Computed values

We ran ωB97M-V/SMD//B3LYP-D4 on the breaking of the Ga-Sb bond in a cluster model of GaSb, GaCl2(H2O)-SbH2, on reaction with H3PO4 in the aqueous phase (plus 3 explicit H2O, etchant conc. 1 M, route beginning with attachment of the incoming group to the metal) (remark: this method missed its lab check; the metal has fewer neighbors than in many solids, so may react far more easily than its film; the metal may hold too few waters; ωB97M-V's barriers on metals are below measured ones) and found that its ΔG‡ component at 25 °C from the electronic energy in vacuum is 117.1 kJ/mol, its continuum solvation term of the activation Gibbs energy ΔG‡ at 25 °C is -26.9 kJ/mol, its vibrational zero-point term in the activation Gibbs energy at T = 25 °C is -8.2 kJ/mol, its thermal enthalpy contribution to the Gibbs free energy of activation at 25 °C is -2.0 kJ/mol and its −TΔ‡S (25 °C) is 4.4 kJ/mol. We ran scalar-relativistic CCSD(T) on an isolated pair of neutral Ta and Pb atoms (lowest electronic state found, head-on collision, by centre-of-mass energy) (remark: not checked against measurements; lacks spin-orbit coupling, which matters here; less sure, as one determinant describes the pair poorly) and found that its minimum internuclear distance at a collision energy of 30 eV is 1.582 Å. We ran optB88-vdW//rev-vdW-DF2 on atomic Br adsorbed on Si-terminated tetragonal WSi2(112) precovered with 6.4 Br per nm² (1.24 nm² cell) (remark: the same calculation in rev-vdW-DF2 missed its lab check on clean surfaces; the surface itself rearranges; the layer rearranges into a higher form than its reference, and a lower one may exist; the layer has a lower arrangement that the search missed) and found that its energy of adsorption (negative = exothermic) is -2.70 eV and its E_ads − E_ads(clean surface), positive if weaker is 0.58 eV. We ran harmonic transition-state theory on RPBE//rev-vdW-DF2 on HCOOH(a) → HCOO(a) + H(a) on the Rh(211) surface with a preadsorbed chlorine density of 5.6 atoms/nm² (slab cell with a surface area of 1.07 nm²) (remark: the reactant is unbound in this method, so this means little) and found that its log10 k_fwd (s⁻¹) at 200 °C is 5.9, its log10 k_fwd (s⁻¹) at 300 °C is 7.2 and its log10 k_fwd (s⁻¹) at 400 °C is 8.0. When an indium–vacancy defect pair (In_Zn–Vac_O) in wurtzite zinc oxide (space group P63mc) (total magnetic moment 1 μB for q = +2 and 0 μB for q = +1) is calculated with HSE06 + one-dimensional multiphonon theory (remark: one charge is never the lowest (negative U); the pair isn't bound at some charges; such values missed their lab check badly, and real capture can be far faster), the hole-capture cross section of the +1 charge state at 300 K, direct multiphonon process is 2e-19 cm², the hole-capture cross section of the +1 charge state at 150 K, direct multiphonon process is 1.8e-20 cm², the hole-capture cross section of the +1 charge state at 450 K, direct multiphonon process is 5.7e-19 cm², the hole capture coefficient Cp at 300 K by direct multiphonon capture, initial charge state +1 is 1.8e-12 cm³/s and the activation energy of the hole capture cross section near 300 K for charge state +1 is 0.08 eV. We ran optB88-vdW//rev-vdW-DF2 on the reaction Mo((CH3)3CN)2Cl2(g) + 2 Al(CH3)3(g) → Mo(s) + 2 Al(CH3)2Cl(g) + 2 CH3C(CH2)CH3(g) + 1/2 HCN(g) + 3/4 H2(g) + 3/4 N2(g) + 3/2 CH4(g) (remark: this method missed its lab check, putting depositions too far uphill) and found that its electronic reaction energy ΔEr is 0.48 eV, its reaction Gibbs energy at 200 °C with all gaseous species at partial pressures of 1 bar is -2.94 eV, its reaction Gibbs energy at 300 °C with all gaseous species at partial pressures of 1 bar is -3.57 eV and its reaction Gibbs energy at 400 °C with all gaseous species at partial pressures of 1 bar is -4.20 eV. We ran HISS on a Ga-site vacancy close to the interface of Si3N4 on the polar Al0.25Ga0.75N faces (3.2 Å from interface 1 toward the Al0.25Ga0.75N bulk, metal-polar (0001) Al0.25Ga0.75N/Si3N4 boundary, bonds to 4 N) (remark: one site in one model; the same calculation in HSE06 missed its lab check) and found that its ε(0/-1) − E_VBM, Al0.25Ga0.75N is 2.07 eV, its ε(-1/-2) − E_VBM, Al0.25Ga0.75N is 2.43 eV and its ε(-2/-3) − E_VBM, Al0.25Ga0.75N is 2.87 eV. When the gas-phase ligand exchange YCp3 + AlCl3 → YCp2Cl + AlCpCl2 is calculated with r2SCAN-D4//ωB97X-D3(BJ) (remark: not checked against measurements), the ΔrH(298 K) is 0.8 kJ/mol. We ran HSE06 on substitutional gold on the silicon site (Au_Si) in zinc-blende GeSi (space group F-43m) (an ordered alloy, charge +1, spin 1, about C1 symmetry, nucleus: Si with 4 Ge at 2.38 to 2.42 Å, 3.98 Å from the atom with the most spin) (remark: the ground state is unsure) and found that its atomic spin population (Voronoi partitioning) is 0.026 electrons, its integrated s spin density inside the atomic PAW sphere is 0.001 electrons, its site-projected net spin of p character (PAW sphere) is 0.010 electrons and its d-projected spin magnetization within the atom's PAW sphere is 0.001 electrons. When As on C's site next to N on C's site in C (space group Fd-3m) (charge +1, spin 1/2, about Cs symmetry, nucleus: N with 2 C at 1.44 Å and 1 As at 1.71 Å, part of the defect, 2.05 Å from the atom with the most spin) is calculated with PBEsol on HSE06 geometries, the ¹⁴N isotropic hyperfine coupling constant is 100 MHz, the axial part b of the ¹⁴N hyperfine interaction (A∥ = a_iso + 2b) is 8.84 MHz, the CQ(¹⁴N) is -4.49 MHz and the atomic spin population (Voronoi partitioning) is 0.169 electrons. When SiH3(NMe2) adsorbed on bare amorphous HfO2 (non-dissociative adsorption, θ = 0.84 nm⁻²) is calculated with rev-vdW-DF2//r2SCAN+rVV10 (remark: not checked against measurements; one small patch, and a learned potential made the glass), the adsorption energy, defined as E(adsorbate/surface) − E(surface) − E(free adsorbate) is -1.77 eV. When substitutional indium on the lanthanum site (In_La) in hexagonal lanthanum oxide is calculated with r2SCAN with HSE06 band edges (remark: a further charge may be stable), the lowest stable net charge is -2 e. When cubic Fe (iron) (space group Im-3m) (under uniaxial tension along [110], all other stress components relaxed) is calculated with PBEsol (remark: past the first instability in PBEsol), the ΔV/V0 at 15% tensile strain is 9.2 %, the ΔV/V0 at 17.5% tensile strain is 11.1 %, the ΔV/V0 at 20% tensile strain is 13.2 %, the ΔV/V0 at 22.5% tensile strain is 15.0 %, the ΔV/V0 at 25% tensile strain is 16.8 % and the ΔV/V0 at 27.5% tensile strain is 18.9 %. When a regular Si-Si bond with added H and Cl near the interface of Si4O5N2 on Si(001) (d_int = 1.0 Å (in Si, from interface #1)) is calculated with HISS (remark: one site in one model; the defect moves or rebonds away from this site; not checked against measurements), the passivation energy relative to free H and Cl atoms (positive for binding), charge state 0 unchanged is 4.74 eV, the binding energy (positive if bound) relative to a free H atom and a free Cl atom (Fermi level at the VBM of Si) is 4.74 eV, the binding energy (positive if bound) relative to a free H atom and a free Cl atom (Fermi level at mid-gap of Si) is 4.74 eV and the binding energy (positive if bound) relative to a free H atom and a free Cl atom (Fermi level at the CBM of Si) is 4.74 eV. We ran r²SCAN on a manganese–beryllium defect pair (Mn_Ga–Be_i) in hexagonal gallium nitride (charge +1, Cs symmetry, local vibrational mode: the 2nd highest of 7) and found that its harmonic vibrational wavenumber is 787 cm-1. We ran r2SCAN on HSE06 geometries on a chlorine–vacancy defect pair (Cl_O–Vac_O) in monoclinic zirconia (charge +2, spin 1/2, on the O site with 3 Zr at a mean 2.09 Å and the O site with 3 Zr at a mean 2.09 Å, about C1 symmetry, nucleus: Zr with 5 O at 2.02 to 2.14 Å and 1 Cl at 2.43 Å, 3.61 Å from the atom with the most spin) and found that its atomic spin population (Voronoi partitioning) is 0.142 electrons. When layered hexagonal (held flat) GaN with Sb on 16.7% of the cation sites (stress-free, one quasi-random Ga40Sb8N48 cell) is calculated with HSE06 on r2SCAN+rVV10 geometries (remark: not checked against measurements), the valence-band-edge shift from the wurtzite phase, referenced to the anions is -0.62 eV and the conduction band edge position relative to the wurtzite conduction band edge, aligned at the anions is -0.40 eV. We ran RPBE//r2SCAN+rVV10 on the reaction Sn* + 2 Al(C2H5)3(g) → [2 Al in Sn's place, with 2 C2H5 adsorbed]* + Sn(C2H5)4(g) at a top Sn atom (originally bonded to 5 O) on bare rutile SnO2(110) (1.29 nm² cell) (remark: not checked against measurements; a state may be metastable; sensitive to the slab's thickness) and found that its ΔE of the conversion reaction is -6.38 eV. We ran a collision-limit estimate on CCSD(T)//PBE0-D3(BJ) on the gas-phase reaction Ba(Me-amd)2 → Ba(Me-amd) + Me-amd (Me-amd: N,N'-dimethylacetamidinato) (remark: not checked against measurements; the program warned about an electronic state) and found that its log10 of the upper limit to the high-pressure-limit rate constant (s⁻¹) at 200 °C is -21.7, its log10 of the upper limit to the high-pressure-limit rate constant (s⁻¹) at 300 °C is -14.4 and its log10 of the upper limit to the high-pressure-limit rate constant (s⁻¹) at 400 °C is -9.3. When a surface Ga atom (bonded to 3 As, and to F of the adsorbate; 0.3 Å below the adsorbate-free surface's top heavy atom) beside the adsorbed product of the step WF6 → WF5* + F* on clean (110) surface of GaAs (adsorbate coverage of 0.74 per nm²) is calculated with PBEsol ΔSCF on r2SCAN+rVV10 geometries (remark: its lab check passed, but had no case like this; the product may have lower forms; less sure, as electrons probably drifted into a level that the hole pulls down), the XPS chemical shift of Ga 2p3/2 from the substrate component is -0.02 eV. When an O atom (bonded to 1 Ga and 2 Zn; 2.33 Å from the defect) at interstitial H (charge +1; as a hydroxyl; nearest metals Zn at 2.5 Å, Zn at 2.5 Å, Zn at 2.5 Å, Zn at 2.8 Å and Zn at 2.8 Å) in amorphous Ga-Zn mixed oxide with a molar Ga-to-Zn ratio of 1:2 is calculated with LAK on r2SCAN geometries (remark: such values missed their lab check; a learned potential made the glass), the electric quadrupole coupling constant C_Q of the O-17 nucleus is 4.07 MHz. We ran r2SCAN-D4//ωB97X-D3(BJ) on the gas-phase oxidative addition MoHCp(CO)2 + N2H4 → MoH(NH2)2Cp(CO)2 (remark: the same calculation in ωB97M-V missed its lab check on transition metals' reaction enthalpies) and found that its ΔrH(298 K) is -169.5 kJ/mol. We ran HSE06 on r2SCAN geometries on an O atom (bonded to 4 In; 2.74 Å from the defect) at interstitial H (charge -1; as H on metal; nearest metals In at 1.9 Å, In at 2.7 Å, In at 2.9 Å, In at 3.1 Å and In at 3.2 Å) in In2O3 in the amorphous phase (remark: such values missed their lab check; a learned potential made the glass; usually not the lowest form at this charge) and found that its electric quadrupole coupling constant C_Q of the O-17 nucleus is -3.47 MHz. We ran HSE06 on r2SCAN geometries on an O atom (bonded to 3 Ga at 1.80 to 1.94 Å) in amorphous phase of In-Ga-Zn-O with 1:2:1 cation stoichiometry (sample 6, generated by quenching, no defect introduced) (remark: such values missed their lab check; a learned potential made the glass) and found that its electric quadrupole coupling constant C_Q of the O-17 nucleus is 5.30 MHz.